Calculated properties

According to TM, a freestanding sheet of monoclinic ZrTeSe4 (C2/m) (2 layers) has an EA of 4.6 eV.